Calculated properties

Compound  Theory  Remark  Result
amorphous germanium-silicon-selenium (23 at.% Ge, 7 at.% Si and 70 at.% Se)  HSE06  a learned potential made the glass  calculated electronic gap not counting tail states 2.38 eV
amorphous Al72B17Si11 oxide  r2SCAN with HSE06's shift  a learned potential made the glass  calculated Eg (Tauc) 5.96 eV; refractive index (633 nm) 1.622
a-Zr-Al-Hf-Si-O (cation ratio Zr:Al:Hf:Si = 32:29:25:14)  r²SCAN  a learned potential made the glass  static relative permittivity 13.4
a-Si-Al-Y-O (cation ratio Si:Al:Y = 66:17:17)  r2SCAN with HSE06's shift  a learned potential made the glass  calculated Eg (Tauc) 6.45 eV; refractive index (633 nm) 1.587
a-Si40.8O14.2N45  r2SCAN+rVV10  a learned potential made the glass  mass density ρm 2.953 g/cm³; modulus of elasticity 221 GPa; mean cation coordination number 4.04; mean bond length 1.721 Å; formation energy -1.45 eV per atom
a-Si30.6Ca10.5B2.6O18N38.3  r²SCAN  a learned potential made the glass  static relative permittivity 9.40
amorphous germanium-silicon-tellurium-selenium (30 at.% Ge, 20 at.% Si, 19 at.% Te and 31 at.% Se)  r2SCAN+D3  a learned potential made the glass  formation energy -0.0908 eV per atom
amorphous germanium-tellurium-selenium (18 at.% Ge, 66 at.% Te and 16 at.% Se)  r2SCAN with HSE06's shift  a learned potential made the glass  refractive index (1550 nm) 4.133
a-Sn-Si-In-O (cation ratio Sn:Si:In = 65:30:5)  r2SCAN with HSE06's shift  a learned potential made the glass  calculated Eg (Tauc) 2.93 eV; refractive index (633 nm) 1.890
amorphous Ta62Zr27Si6Ba5 oxide  r²SCAN  a learned potential made the glass  static relative permittivity 18.1
a-Bi-Nb-Ga-O (cation ratio Bi:Nb:Ga = 57:25:18)  r2SCAN with HSE06's shift  a learned potential made the glass  calculated Eg (Tauc) 3.59 eV; refractive index (633 nm) 2.286
a-In-Sn-Ge-O (cation ratio In:Sn:Ge = 70:25:5)  r2SCAN with HSE06's shift  a learned potential made the glass  refractive index (633 nm) 2.088
amorphous germanium-selenium-sulfur (22 at.% Ge, 66 at.% Se and 12 at.% S)  r2SCAN+rVV10  a learned potential made the glass  mass density ρm 3.937 g/cm³; modulus of elasticity 13.4 GPa; average coordination number 2.44; mean bond length 2.346 Å; formation energy -0.127 eV per atom
a-Si0.5C0.5:H (24 at.% H, 2.109 g/cm3)  r2SCAN with HSE06's shift  a learned potential made the glass; this method failed a lab check: refractive index  refractive index (633 nm) 2.429
a-Hf-La-Ta-Si-O (cation ratio Hf:La:Ta:Si = 43:25:25:7)  r2SCAN with HSE06's shift  a learned potential made the glass  calculated Eg (Tauc) 5.13 eV; refractive index (633 nm) 2.049
amorphous arsenic-antimony-selenium (42 at.% As, 6 at.% Sb and 52 at.% Se)  r2SCAN with HSE06's shift  a learned potential made the glass  refractive index (1550 nm) 3.015
a-Ta-Si-Hf-O (cation ratio Ta:Si:Hf = 64:28:8)  r2SCAN with HSE06's shift  a learned potential made the glass  calculated Eg (Tauc) 4.88 eV; refractive index (633 nm) 1.892
non-crystalline SiO2-TiO2 (molar ratio 95:5)  a learned potential  -  ρ_mass 2.198 g/cm³; number density of atoms 65.00 atoms/nm³; mean cation coordination number 4.007
amorphous Si63Al23Zr14 oxynitride with 32% N  r²SCAN  a learned potential made the glass  static relative permittivity 8.20
a-ZTO (Zn:Sn = 73:27)  r2SCAN+rVV10  a learned potential made the glass  mass density ρm 5.977 g/cm³; modulus of elasticity 103 GPa; mean cation coordination number 4.69; mean bond length 2.018 Å; formation energy -1.62 eV per atom
a-Al-Mg-Ta-O (cation ratio Al:Mg:Ta = 59:34:7)  r2SCAN with HSE06's shift  a learned potential made the glass  calculated Eg (Tauc) 5.45 eV; refractive index (633 nm) 1.711
amorphous As40Ge15Te45  r²SCAN  a learned potential made the glass  static relative permittivity 21.2
amorphous silicon-tellurium (48 at.% Si and 52 at.% Te)  r2SCAN with HSE06's shift  a learned potential made the glass  refractive index (1550 nm) 3.128
a-Ta-Te-O (cation ratio Ta:Te = 35:65)  r2SCAN with HSE06's shift  a learned potential made the glass  calculated Eg (Tauc) 3.58 eV; refractive index (633 nm) 2.140
a-Zr21.9Hf16.5O30.8N30.8  r2SCAN+rVV10  a learned potential made the glass  mass density ρm 7.518 g/cm³; modulus of elasticity 158 GPa; mean cation coordination number 5.96; mean bond length 2.154 Å; formation energy -2.64 eV per atom
a-Si40.7O15.4N43.9  r²SCAN  a learned potential made the glass  static relative permittivity 7.37
amorphous Si62Sr38 oxide  r²SCAN  a learned potential made the glass  static relative permittivity 7.61
a-Al25.7Si9.6B4.8O49.7N10.2  r2SCAN+rVV10  a learned potential made the glass  mass density ρm 2.828 g/cm³; modulus of elasticity 134 GPa; mean cation coordination number 4.17; mean bond length 1.751 Å; formation energy -2.69 eV per atom
a-(Ta0.84Nb0.16)2O5  r2SCAN with HSE06's shift  a learned potential made the glass  calculated Eg (Tauc) 4.51 eV; refractive index (633 nm) 2.136
a-Zr-Ta-O (cation ratio Zr:Ta = 71:29)  r2SCAN+rVV10  a learned potential made the glass  mass density ρm 6.240 g/cm³; modulus of elasticity 117 GPa; mean cation coordination number 6.28; mean bond length 2.091 Å; formation energy -3.45 eV per atom
amorphous Ni80P20  r²SCAN  a learned potential made the glass  mass density ρm 8.182 g/cm³; average coordination number 11.8; mean bond length 2.452 Å; formation energy -0.250 eV per atom
amorphous La53Ti47 oxide  r2SCAN with HSE06's shift  a learned potential made the glass  calculated Eg (Tauc) 4.59 eV; refractive index (633 nm) 2.146